Simulation summary

At the B3LYP level, C4N4O4Sn (P21/c) shows a calculated minimum direct band gap of 5.873 eV.
According to DFT-HSE06, the lanthanum cobalt carbide LaCoC2 (P41) has a calculated minimum direct band gap of 0.619 eV.
At the PBE0 level, SiGe (I-4) (on the lattice of SiSn) shows a calculated minimum direct band gap of 0.256 eV.
At the DD-RSH-CAM level, K2Li2HfS4 (C2/m) (+3.38% shear strain between [010] and [001]) shows a calculated minimum direct band gap of 3.223 eV.
According to B3PW91, the cadmium gallium sulfide CdGa4S7 (C2/c) has a calculated minimum direct band gap of 2.406 eV.
At the DFT-HSE06 level, the cesium potassium copper carbide CsKCu2C4 (P4/mmm) (+1.5% biaxial strain parallel to (001), zero out-of-plane strain) shows a calculated minimum direct band gap of 3.153 eV.
According to HSEsol, Na2ZrSO6 (R-3) has a calculated minimum direct band gap of 4.530 eV.
According to revM06, the indium gallium antimonide InGa4Sb5 (Imm2) has a calculated minimum direct band gap of 1.715 eV.
At the DFT-PBEsol level, Cd2Mg5S4Se3 (R3m) shows a calculated minimum direct band gap of 1.423 eV.
According to DFT-PBEsol, the barium zinc arsenide BaZn2As2 (P-3m1) (remark: doubtful: the gap is so narrow that the bands may be crossed or inverted) has a calculated minimum direct band gap of 0.246 eV.
At the DFT-HSE06 level, CaAsO3 (R-3) shows a calculated minimum direct band gap of 3.119 eV, a mh* (harmonic average over directions) of 0.873 m_e and a median of the energy distribution of optical transitions of 7.872 eV.
According to CAM-B3LYP, the copper indium gallium oxide Cu2InGaO4 (R-3m) has a calculated minimum direct band gap of 6.188 eV.